DFT results

[r2SCAN] BaAg2SiSe2Te2 [C2], V_{Si}[0], 32-atom cell, from the pure elements: E_f = 2.49 eV
[r2SCAN] Ru4Co4Si3Ge [Pm]: formation enthalpy = -0.27 eV atom⁻¹
[B3LYP] In6TeSe2S12 [I4/m]: computed bandgap = 2.76 eV
[LDA] TiCoGa2(001) slab [Cmcm], 6.2 Å film (remark: doubtful: it includes the strain energy of another functional's geometry): specific surface energy = 2.27 J/m²
[TASK] Ce2N2Se [P-3m1], (11-20) surface, 7.8 Å film: ionisation energy = 4.21 eV
[PBEsol] MoPt2Si2Ge, (010)-oriented slab, about 9 Å thick (on the ordered crystal's own axes): lattice parameter a = 3.512 Å, b-axis lattice constant = 5.517 Å, mean NN distance = 2.429 Å, vertical height h between the lowest and highest atoms = 7.759 Å
[PBEsol+D3(BJ)] K2NiF4-type C2S(100) slab [I4/mmm], 5.3 Å film: ionisation energy = 3.88 eV
[HSE06] ordered Si0.5Ge0.25Sn0.25 [P-4m2], Sb_{Sn}, 1 in 8: computed largest Eg near the Fermi energy = 0.752 eV, computed HOMO-LUMO gap = 0.000 eV
[HISS] InGaAs2 [P-4m2], (100) surface, 10.4 Å film (remark: doubtful: it includes the strain energy of another functional's geometry): specific surface energy = 0.66 J/m²
[HSE06] Ru4Ir(10-11) slab [R-3m], 6.9 Å film (remark: doubtful: it includes the strain energy of another functional's geometry): specific surface energy = 3.27 J/m²
[r2SCAN] W6Mo3Cr3C2N10 [Cm] (remark: doubtful: the cells may be in different spin or electronic states, so their differences needn't come from the stated change): mean density of states in a window of roughly ±0.4 eV centred on EF = 0.448 states/eV per atom, energy relative to the composition-weighted average of W2MoCrN4 and W2MoCrC4 in their P-62m forms = -2.675 meV/atom
[vdW-DF] Hf2NiCu3Al2(11-20) slab [P3m1], 10.4 Å film: electron work function = 4.20 eV
[PBEsol] Pb3SSe2 [P-3m1]: formation enthalpy = -0.54 eV atom⁻¹
[PBEsol] YbF3, (010) film, about 10 Å thick (remark: 4f levels left out): CBM depth below vacuum = 2.34 eV
[BEEF-vdW] ZrTiSi [P4/nmm]: formation enthalpy = -0.77 eV atom⁻¹
[PBEsol] MgSc2Al9 [P4/mmm], Al_{Sc}[0], 48-atom cell: mean density of states in a window of roughly ±0.4 eV centred on EF = 0.383 states/eV per atom
[PET-OMat-S (machine-learned potential)] LaPdMnGe2 [I-4m2], V_{Pd}[0], 25-atom cell, from the pure elements: E_f = 1.91 eV
[r²SCAN+rVV10] SrCuCo2F8(010) slab [Cmmm], 3.6 Å film: maximum spin magnetic moment on a single atom = 2.805 μB
[HSE06] ScAgZnAl [F-43m], (110) surface, 6.8 Å film: electron work function = 4.15 eV
[CHGNet 0.3.0 (machine-learned potential)] Na10Pd5S9O [P1], far pair: pair association energy (negative favors association) = -0.108 eV
[r2SCAN] Ba2Zn(101) slab [I4/mcm], 11.0 Å film: mean NN distance = 3.257 Å, distance between the top and bottom atomic planes of the slab = 9.169 Å, minimum nearest-neighbour distance = 3.024 Å
[MS1] La3RuIn [R3c], Pb_{In}, 1 in 6: mean density of states in a window of roughly ±0.4 eV centred on EF = 0.748 states/eV per atom
[vdW-DF3-opt1] Na3HgF6 [R3] (remark: doubtful: the average over energy may be far from the value at the Fermi level itself, and can even change the other way): mean density of states in a window of roughly ±0.4 eV centred on EF = 0.548 states/eV per atom
[r2SCAN] PdAu3In [C2/c], Al substituting for In, 1 in 6: lattice parameter a = 4.091 Å, b-axis lattice constant = 21.44 Å, c-axis lattice parameter = 3.949 Å, mean dopant-site bond length (CN = 12) = 2.850 Å, lattice volume change on a per-atom basis = -1.091 %
[PBEsol] AuIn2SnBi [P3m1], (11-20) surface, 6.8 Å film: specific surface energy = 0.50 J/m²
[HSE06] Ta5BGe3 [P63/mcm], neutral C interstitial, 36-atom cell, from the pure elements (remark: doubtful: it includes the strain energy of another functional's geometry): E_f = 2.69 eV
[PBEsol] ordered PbS0.5Se0.5 [Cm], H_{i}[0], 36-atom cell, from the pure elements: E_f = 0.95 eV
[PBEsol] Pb4Sn4S2Te5Se [P2/m]: V/N = 29.6 Å³ per atom
[PET-MAD-S 1.6 (machine-learned potential)] In8P5As3 [P3m1], Si substituting for P (site 5 of 5), 1 in 15: substitution energy E_sub = 1.63 eV
[HSE06] Ni2PtF8(001) slab [C2/m], 8.3 Å film (remark: not the ground state): computed bandgap = 4.24 eV
[PET-OMat-S (machine-learned potential)] Ga5AlP3Sb3 [Pmm2], V_{P}[0] (site 2 of 3), 24-atom cell, from the pure elements: E_f = 2.76 eV
[PBEsol] CrV2WN4 [P-6m2], Vac_{V}[0], 32-atom cell, from the pure elements: E_f = 2.97 eV